DFT results

| compound | space group | method | result |
|---|---|---|---|
| LiTi2N3 | Immm | r2SCAN shifted to the HSE06 gap | refractive index along the a axis at 589 nm 4.70; index of refraction for b-polarized light (589 nm) 4.02; nc(589 nm) 3.99 |
| Li2GaAlTe4 | I-4 | r2SCAN+rVV10 shifted to the HSE06 gap | refractive index perpendicular to the c axis at 589 nm 2.71; nc(589 nm) 2.75 |
| C26H26Cu2N8O8 | P-1 | r2SCAN+rVV10 shifted to the HSE06 gap | real part of the refractive index at 589 nm with the electric field 31° off the b axis 1.56; refractive index at 32° from [001] at a wavelength of 589 nm 1.74; n(589 nm) at 44° from the a axis 1.77 |
| Ru(NH3)2(NO)Cl3 | P21/c | r2SCAN+rVV10 shifted to the HSE06 gap | refractive index at 14° from [001] at a wavelength of 589 nm 1.81; index of refraction for b-polarized light (589 nm) 2.11; n(589 nm) at 16° from the a axis 2.12 |
| TlBa2O3Br | P4/nmm | r2SCAN shifted to the HSE06 gap | refractive index perpendicular to the c axis at 589 nm 2.29; nc(589 nm) 2.27 |
| Eu3NbO7 | P-1 | r2SCAN shifted to the HSE06 gap | nc(589 nm) 2.12; n(589 nm) at 34° from the a axis 2.15; real part of the refractive index at 589 nm with the electric field 31° off the b axis 2.33 |
| SrLaAuTe3 | Pnma | r2SCAN+rVV10 shifted to the HSE06 gap | refractive index along the a axis at 589 nm 3.53; index of refraction for b-polarized light (589 nm) 3.59; nc(589 nm) 3.57 |
| Cs5TaO4F2 | Amm2 | r2SCAN+rVV10 shifted to the HSE06 gap | refractive index along the a axis at 589 nm 1.68; index of refraction for b-polarized light (589 nm) 1.68; nc(589 nm) 1.67 |
| Ce2ZrS5 | Pnma | r2SCAN shifted to the HSE06 gap | refractive index along the a axis at 589 nm 2.92; index of refraction for b-polarized light (589 nm) 3.00; nc(589 nm) 2.93 |
| Cs3ScAs2 | Ibam | r2SCAN+rVV10 shifted to the HSE06 gap | refractive index along the a axis at 589 nm 3.23; index of refraction for b-polarized light (589 nm) 2.94; nc(589 nm) 2.95 |
| PaTl3Po4 | Cmmm | r2SCAN+rVV10 shifted to the HSE06 gap | refractive index along the a axis at 589 nm 3.67; index of refraction for b-polarized light (589 nm) 3.78; nc(589 nm) 3.59 |
| KSm(SO4)2 | P-1 | r2SCAN shifted to the HSE06 gap | real part of the refractive index at 589 nm with the electric field 22° off the b axis 1.64; n(589 nm) at 43° from the a axis 1.65; refractive index at 46° from [001] at a wavelength of 589 nm 1.66 |